Computed values

At the hybrid DFT (HSE06) level, the point defect Ti_Hf in HfZrO4 (HZO) (Pc, no. 7) (net spin 0 μB at charge 0 and 1 μB at charge -1) (remark: the host also self-traps holes; such energies were too low in their lab check) shows a vertical luminescence energy for valence-band hole capture, initial defect charge -1 of 2.63 eV and an optical ionization energy (vertical) for hole detrapping from charge 0 of 4.82 eV.
According to hybrid DFT (HSE06), C on O's site in monoclinic ZrO2 (P21/c) (on the O site with 3 Zr neighbours at a mean 2.09 Å, net spin 1 μB at charge +1 and 0 μB at charge 0, in a metastable form at charge 0) (remark: one charge is never the lowest (negative U); the host also self-traps holes; such energies were too low in their lab check) has a vertical luminescence energy for valence-band hole capture, initial defect charge 0 of 2.42 eV and an optical ionization energy (vertical) for hole detrapping from charge +1 of 4.50 eV.
According to DFT (r2SCAN), the (B_C–V_Si) defect complex in 4H-silicon carbide (on the hexagonal site of Si and the quasi-cubic site of C, net spin 2 μB at charge -1 and 1 μB at charge -2) (remark: the same atoms are lower as another defect; such energies were too low in their lab check) has a vertical transition energy for radiative electron capture, initial charge state -1 of 0.32 eV, a vertical photoionization energy for electron emission from charge state -2 of 0.93 eV, a vertical luminescence energy for valence-band hole capture, initial defect charge -2 of 1.67 eV and an optical ionization energy (vertical) for hole detrapping from charge -1 of 2.29 eV.
At the HISS level, the (C_O–K_i) defect complex in α-quartz silica (P3_221, no. 154) (net spin 2 μB at charge +1 and 1 μB at charge 0, in a metastable form at charge +1) (remark: a lower electronic state was found; such values missed their lab check) shows a vertical transition energy for radiative electron capture, initial charge state +1 of 4.61 eV, a vertical photoionization energy for electron emission from charge state 0 of 8.51 eV, a vertical luminescence energy for valence-band hole capture, initial defect charge 0 of 0.47 eV and an optical ionization energy (vertical) for hole detrapping from charge +1 of 4.37 eV.
At the hybrid DFT (HSE06) level, the (V_Hf–H_i) defect complex in monoclinic hafnia (net spin 1 μB at charge 0 and 0 μB at charge -1) (remark: such energies were too low in their lab check) shows a vertical transition energy for radiative electron capture, initial charge state 0 of 2.37 eV and a vertical photoionization energy for electron emission from charge state -1 of 5.39 eV.
At the HISS level, the (Hf_Ga–V_Ga) defect complex in β-gallium(III) oxide (C2/m, no. 12) (on the Ga site with 4 O neighbours at a mean 1.84 Å and the Ga site with 4 O neighbours at a mean 1.84 Å, net spin 1 μB at charge -1 and 0 μB at charge -2, in a metastable form at charge -2) (remark: it has rearranged away from the named sites; one charge is never the lowest (negative U); the host also self-traps holes; such values missed their lab check) shows a vertical luminescence energy for valence-band hole capture, initial defect charge -2 of 1.48 eV and an optical ionization energy (vertical) for hole detrapping from charge -1 of 4.34 eV.
At the hybrid DFT (HSE06) level, the (Ge_Si–P_Si) defect complex in beta-silicon nitride (net spin 1 μB at charge 0 and 0 μB at charge -1, in a metastable form at charge -1) (remark: one charge is never the lowest (negative U); such energies were too low in their lab check) shows a vertical transition energy for radiative electron capture, initial charge state 0 of 0.15 eV, a vertical photoionization energy for electron emission from charge state -1 of 3.18 eV, a vertical luminescence energy for valence-band hole capture, initial defect charge -1 of 2.59 eV and an optical ionization energy (vertical) for hole detrapping from charge 0 of 5.61 eV.
According to DD-r2SCAN, the (Au_Si–B_Si) defect complex in diamond cubic silicon (Fd-3m, no. 227) (net spin 2 μB at charge 0 and 3 μB at charge -1) (remark: the spin is unsure; the pair isn't bound at some charges; such values missed their lab check) has a vertical transition energy for radiative electron capture, initial charge state 0 of 0.52 eV, a vertical photoionization energy for electron emission from charge state -1 of 0.69 eV, a vertical luminescence energy for valence-band hole capture, initial defect charge -1 of 0.46 eV and an optical ionization energy (vertical) for hole detrapping from charge 0 of 0.63 eV.